Simulation summary

| formula | symmetry | system | method | remark | result |
|---|---|---|---|---|---|
| molybdenum phosphide | P-6m2, #187 | Sc impurity, chemical potentials bounded by the elemental phases or spontaneous vacancy formation, competing compounds not considered | PBEsol on r2SCAN geometries | the same calculation in r2SCAN missed its lab check; this route is in doubt | equilibrium activation energy Q for diffusion via Mo vacancies in the Mo-rich limit, measured from its lowest-energy site 6.46 eV; activation energy for Mo-vacancy-mediated diffusion at equilibrium under P-rich conditions, referenced to the most stable site 4.93 eV |
| MgSe4Zn3 | P-43m, #215 | arsenic on the selenium site, alloy with an ordered atomic arrangement | r2SCAN with HSE06 band edges | such peaks were too low in GaN; this method missed its lab check on levels | PL peak position for radiative electron capture by the 0 charge state 1.29 eV |
| β-gallium oxide | - | iron on the gallium site adjacent to lithium on the gallium site, charge -1, spin 2, on the Ga site with 4 O at a mean 1.84 Å and the Ga site with 6 O at a mean 2.00 Å, about C1 symmetry, nucleus: O with 3 Ga at 1.88 to 2.09 Å and 1 Fe at 2.01 Å, 2.01 Å from the atom with the most spin | r2SCAN on HSE06 geometries | - | ¹⁷O NQCC -2.04 MHz; site spin magnetisation (Voronoi-cell integration) 0.051 electrons |
| boron nitride | F-43m, #216 | silicon on the boron site adjacent to silicon on the boron site, charge +1, spin 1/2, about C2v symmetry, nucleus: N with 4 B at 1.57 to 1.58 Å, 2.93 Å from the atom with the most spin | r2SCAN on HSE06 geometries | - | ¹⁴N quadrupole coupling constant e²qQ/h 0.43 MHz; site spin magnetisation (Voronoi-cell integration) 0.018 electrons |
| gallium zinc oxide (amorphous, 1 Ga per 1 Zn) | - | O atom (bonded to 2 Ga and 2 Zn at 1.85 to 2.15 Å) (the lower in coupling of 2 such), pristine structure from quench run 3 | HSE06 on r2SCAN geometries | such values missed their lab check; a learned potential made the glass | C_Q (e²qQ/h) of ¹⁷O -2.90 MHz |
| amorphous HfO2 with 6.7 OH per nm² | - | O atom (in a molecule with no bond to the surface; bonded to C; one of 6 alike) of intact adsorbed Mo(CO)6, coverage 0.84 per nm² | PBEsol ΔSCF on r2SCAN+rVV10 geometries | its lab check passed, but had no case like this; one small patch, and a learned potential made the glass | O 1s core ionization energy (relative to the vacuum level of the surface with no adsorbate, calibrated using one experimental peak) 538.71 eV; O 1s BE shift from the substrate signal 4.19 eV |
| a-InGaZnO (In:Ga:Zn = 3:2:1) | - | O atom (bonded to 1 In and 2 Ga; 3.15 Å from the defect) at an O vacancy holding one H (charge -1; as H on metal; the missing O was bonded to 2 In, 1 Ga and 1 Zn; nearest metals Ga at 1.9 Å, Zn at 2.1 Å, In at 2.2 Å, In at 2.4 Å and In at 3.6 Å) | LAK on r2SCAN geometries | such values missed their lab check; a learned potential made the glass; it may ionize in a larger cell; metals trap two of the electrons, and in HSE06 such forms are almost never as stable as charge +1; the sign means little, as η is near 1 | C_Q (e²qQ/h) of ¹⁷O 4.01 MHz |
| initially bare tetragonal SrTiO3(001), SrO-ended, after adsorbing 5.0 HBr per nm² | - | removal of one surface atom as SrBr2(g), 1.21 nm² cell | RPBE//r2SCAN+rVV10 | not checked against measurements; a rebuilt layer, which a real surface needn't reach; an upper bound | energy cost of removal at the easiest site found, with any ligands abstracted from the surface 2.16 eV |
| near-interface Si dangling bond with three Si back-bonds at SiO2/Si(001) in model 3 | - | 0.8 Å into the Si from interface 2, total charge 0, reaction: Si• + HCl → Si-Cl + H | RPBE | one path at one site in one model; the start was held apart, and is no minimum; the released atom ends up bonded, not free; may include a change elsewhere in the stack; not checked against measurements | EIS − E(DB⁰) − E(HCl, gas) 1.54 eV |
| surface reaction NiCl2_ads → NiCl_ads + Cl_ads on single-crystal Ni(111) | - | - | optB88-vdW//rev-vdW-DF2 | the same calculation in rev-vdW-DF2 missed its lab check | transition-state energy relative to the adsorbed reactant 0.32 eV; TS energy vs. gas-phase reactant -2.82 eV |
| 4H-silicon carbide | - | cadmium on the carbon site, 4H polytype, neutral defect on the hexagonal C site with 2 unpaired electrons | PBEsol | its small supercell probably lowers the symmetry; from a small supercell, whose images affect the defect strongly | d(Cd–Si) to the closest Si atom 2.27 angstrom; bond-stretching force constant k between Cd and its nearest Si neighbor 13.8 eV/Å²; distance from Cd to each of its 2nd to 4th closest Si neighbours 2.30 angstrom; bond-stretching force constant between cadmium and each of its 2nd to 4th closest silicon atoms 11.5 eV/Å² |
| a-InGaZnO (In:Ga:Zn = 2:3:1) | - | Ga atom (bonded to 5 O; 3.84 Å from the defect) at an O vacancy holding one H (charge -1; as H on metal; the missing O was bonded to 1 In, 1 Ga and 1 Zn; nearest metals In at 1.8 Å, Zn at 2.1 Å, Ga at 2.3 Å, In at 3.2 Å and In at 3.3 Å) | r2SCAN | not checked against measurements; a learned potential made the glass; it may ionize in a larger cell; metals trap two of the electrons, and in HSE06 such forms are almost never as stable as charge +1; includes a lasting rearrangement of the glass; without the cell's charged background, about 0.2 eV higher per unit of positive charge; with the core hole its sign may differ | Ga 1s binding energy shift in the initial-state approximation, relative to the Ga mean in the pristine film 0.25 eV; initial-state chemical shift of the Ga 1s XPS binding energy from the same atom's defect-free value -0.16 eV |
| bare Cu(100) | - | surface Cu atom (bonded to 8 Cu, and to Zr of the adsorbate; 0.3 Å below the adsorbate-free surface's top heavy atom) beside intact adsorbed ZrCl4, coverage 0.99 per nm² | PBEsol ΔSCF on r2SCAN+rVV10 geometries | its lab check passed, but had no case like this | binding energy of the Cu 2p3/2 photoemission line (zero at the Fermi level, calibrated using one measured line) 933.24 eV; Cu 2p3/2 BE shift from the substrate signal 0.43 eV |
| (110)-oriented InAs with a clean surface | - | etch step *InBr2 + Br2(g) → *InBr2-Br + Br (on 1 As), where Br is shared with In (Br2 splitting its Br-Br bond; once the site has reacted with 2 Br2), 1.57 nm² surface cell | transition-state theory on rev-vdW-DF2//r2SCAN+rVV10 | not checked against measurements; a higher saddle may lie on the way; a lower path may exist; the saddle covers only a later part of the step; the saddle may be that of another motion | log10 of the barrier-crossing rate constant in s⁻¹ from the initial state, 25 °C 10.5; log10 of the barrier-crossing rate constant in s⁻¹ from the initial state, 250 °C 11.3; log10 of the barrier-crossing rate constant in s⁻¹ from the initial state, 600 °C 11.7 |
| Mo(110) (clean surface) | - | C atom (bonded to 3 H and Pt, and to Mo of the surface; one of 2 alike) of intact adsorbed Pt(MeCp)Me3, θ = 0.89 nm⁻² | r2SCAN on r2SCAN+rVV10 geometries | partly dissociated, with a bond stretched by over 18% | initial-state Bader charge of C (no core hole) -0.26 e; net Bader charge of the core-ionized carbon atom, core-hole charge included -1.12 e; Bader electron gain ΔN of the adsorbate in response to core ionization (overestimates the transferred charge) 0.65 |
| 2×1-reconstructed diamond(001) surface, otherwise fully H-terminated | - | reaction H(g) + NH2* → NH* + H2(g) (abstraction by a radical) at a surface C atom, neighbouring C atom carrying H, lateral cell area 1.01 nm² | ωB97M-V//r2SCAN+rVV10 | not checked against measurements | E_ads before reaction (negative = bound) 0.05 eV; energy of reaction between isolated reactants and isolated products -0.15 eV; pre-desorption reaction energy, from separated reactants to adsorbed products -0.22 eV; desorption energy E_des (gaseous product) 0.07 eV |
| hydroxylated α-Al2O3(0001), with 5.1 terminal OH and 5.1 bridging OH per nm² | - | N atom (in C6H8N, which has no bond to the surface; bonded to 3 H and C; donating 3 H bonds to O) of reacted aniline (turned into C6H8N (with H from the slab, with no bond to the surface)), coverage 0.73 per nm² | HSE06 ΔSCF on r2SCAN+rVV10 geometries | other products may be lower | N 1s core ionization energy (relative to the vacuum level of the surface with no adsorbate, calibrated using one experimental peak) 406.99 eV |
| (Al, Ta) co-doped SrZrO3 perovskite (1 Al and 1 Ta on Zr sites per 8 f.u.) | - | lowest-energy arrangement found, stress-free, space group P-1, pseudocubic axes with a ≤ b ≤ c, single domain at 0 K, clamped strain | PBEsol | not checked against measurements | secant permittivity along c between ±1 MV/cm 54.0; induced polarisation along the c axis at 1 MV/cm 4.70 μC cm⁻²; stored energy density U under an electric field of 1 MV/cm along c 2.36 J/cm³ |
| reaction Al(C2H5)3* → Al(C2H5)2* + C2H5* on Al/Sc-terminated Al3Sc(111) precovered with 2.5 Me-amd per nm² | - | 2.03 nm² cell, Me-amd: N,N'-dimethylacetamidinate | RPBE//rev-vdW-DF2 | the layer rearranges into a higher form than its reference, and a lower one may exist; the reactant is unbound in this method, so this means little | transition-state energy relative to the adsorbed reactant 0.66 eV |
| baddeleyite (zirconia) | - | carbon on the oxygen site adjacent to chlorine on the oxygen site, charge -2, spin 1/2, on the O site with 4 Zr at a mean 2.21 Å and the O site with 3 Zr at a mean 2.09 Å, about C1 symmetry, nucleus: Zr with 6 O at 2.11 to 2.28 Å and 1 Cl at 2.41 Å, with the most spin | r2SCAN on HSE06 geometries | not checked against measurements | quadrupolar coupling constant of ⁹¹Zr -22.7 MHz |
| amorphous Ga-Zn oxide (Ga:Zn = 2:1) | - | Ga atom (neighbours O at 1.86, 1.87 and 1.98 Å; H at 1.54 Å; nearest metal Ga at 2.83 Å; 1.54 Å from the defect) at interstitial H (charge -1; as H on metal; nearest metals Ga at 1.5 Å, Ga at 3.3 Å, Zn at 3.3 Å, Ga at 3.3 Å and Ga at 3.4 Å) | r2SCAN | not checked against measurements; a learned potential made the glass; usually not the lowest form at this charge; includes a lasting rearrangement of the glass; without the cell's charged background, about 0.2 eV higher per unit of positive charge; with the core hole its sign may differ | Ga 1s binding energy shift in the initial-state approximation, relative to the Ga mean in the pristine film 0.09 eV; initial-state chemical shift of the Ga 1s XPS binding energy from the same atom's defect-free value 0.26 eV |
| rhombohedral yttrium oxyfluoride | - | palladium in an interstitial position, best-case growth conditions for incorporation, μ_Pd = 0 eV with the elemental standard state as zero | r2SCAN with HSE06 band edges | a lower state may be missing; not checked against measurements | charge-state +2 formation energy (EF at the VB maximum) -0.87 eV; charge-state +1 formation energy (EF at the VB maximum) 1.28 eV; charge-state 0 formation energy (EF at the VB maximum) 4.56 eV; charge-state -1 formation energy (EF at the VB maximum) 10.77 eV; charge-state -2 formation energy (EF at the VB maximum) 15.84 eV; defect formation enthalpy with the Fermi energy at midgap 4.56 eV |
| nickel monoaluminide | Pm-3m, #221 | pure shear stress on the (110) plane in the [1-10] direction | PBEsol | not checked against measurements; in r2SCAN an instability sets in before the peak | critical engineering shear strain at the stress peak 54.2 % |
| hydroxylated α-cristobalite SiO2(101) (single silanols, 4.9 OH/nm²) | - | band of the O-H stretch of weakly hydrogen-bonded OH bonded to Si (the higher in wavenumber of 2 such; 2 modes per cell) at the reacting site before the step O-H* + HfCp(NMe2)3 → O-Hf(C5H5)(NMe2)2* + HNMe2, cell area 1.6 nm² | r2SCAN+rVV10 | such values missed their lab check in r2SCAN+rVV10 | intensity-weighted mean harmonic frequency 3773 1/cm; harmonic wavenumber with deuterium substituted for hydrogen 2748 1/cm |
| amorphous Ga-Zn oxide (Ga:Zn = 1:5) | - | O atom (of a hydroxyl; neighbours Zn at 1.99 Å (which has 4 O), Zn at 2.09 Å (4 O), Zn at 2.10 Å (4 O); H at 0.968 Å; 0.97 Å from the defect) at interstitial H (charge +1; as a hydroxyl; nearest metals Zn at 2.4 Å, Zn at 2.6 Å, Zn at 2.6 Å, Zn at 3.0 Å and Ga at 3.0 Å), 1 eV broadening, energy scale calibrated to ZnO's measured peak | r2SCAN with a full core hole | such values missed their lab check; a learned potential made the glass | O K-edge absorption onset at a cross section of 0.25 Mb 533.22 eV; center of mass of the O K-edge XAS spectrum between 528 and 548 eV 539.13 eV; X-ray energy at which the O K-edge absorption has its only peak 535.7 eV |
| 2H-molybdenum diselenide | - | lead on the molybdenum site | r2SCAN+rVV10 | the spin is unsure | Pb local moment for q = -1 (PAW sphere) 0.01 μB |
| tantalum | P42/mnm, #136 | Be impurity | PBEsol on r2SCAN geometries | the same calculation in r2SCAN missed its lab check | equilibrium activation enthalpy of interstitial diffusion, with its most stable site as the zero of energy 2.00 eV |
| gaseous LaCl2(NEtMe) | - | name: dichloro(ethylmethylamido)lanthanum | G0W0@ωB97X-D3(BJ)//ωB97X-D3(BJ) | not checked against measurements | ionization energy of occupied level 19, counted from the highest, degenerate levels grouped 25.8 eV; ionization energy of occupied level 20, counted from the highest, degenerate levels grouped 26.4 eV; ionization energy of occupied level 21, counted from the highest, degenerate levels grouped 26.7 eV; ionization energy of occupied level 22, counted from the highest, degenerate levels grouped 27.9 eV |
| atomic H adsorbed on Si-terminated CoSi2(111) precovered with 3.4 acac per nm² | - | 1.49 nm² cell, acac: acetylacetonate | rev-vdW-DF2 | this method missed its lab check on clean surfaces; the surface itself rearranges; the layer rearranges into a lower form than its reference | H2(g)-referenced formation energy -0.24 eV |
| indium gallium zinc oxide | R3m, #160 | sodium on the indium site, ordered cell, neutral defect | PBEsol | - | interatomic separation r(Na-O) for the 2 O atoms closest to Na 2.19 angstrom; force constant k of the Na–O stretch (2 nearest O atoms) 3.2 eV/Å²; distance from Na to each of its 3rd to 4th closest O neighbors 2.26 angstrom; Na–O stretching force constant for the 3rd to 4th nearest O atoms 2.2 eV/Å²; d(Na–O) for the 5th nearest O atom 2.34 angstrom; bond-stretching force constant k between Na and its 5th closest O atom 1.1 eV/Å² |
| diamond cubic silicon | Fd-3m, #227 | bismuth on a lattice site adjacent to platinum on a lattice site, total magnetization (μB): 1 for q = 0, 0 for q = -1, metastable minimum for q = -1 | r2SCAN | the spin is unsure; such barriers missed their lab check, and real ones can be far lower | classical activation energy for electron capture at charge 0, from the CC diagram 0.01 eV; Marcus activation energy for electron capture by the defect in charge state 0 0.01 eV; Marcus barrier height for hole trapping at the defect with charge -1 1.54 eV |
| S3SeZn4 | P-43m, #215 | strontium on the zinc site, alloy with an ordered atomic arrangement | DD-RSH-CAM | a charge may not be stable; a further charge may be stable | upper limit of the stable charge-state range 2 e; lowest thermodynamically stable charge state 0.00 e |